* SnSi<sub>4</sub>C<sub>3</sub>Ge<sub>2</sub> (Cm, monoclinic): r2SCAN+rVV10 mean density of states in a window of roughly ±0.2 eV centred on E<sub>F</sub> 0.095 states/eV per atom